DFT results

monoclinic Tl3AlNi6Y2 (C2/m, #12) by GGA-PBEsol => formation energy -0.19 eV/atom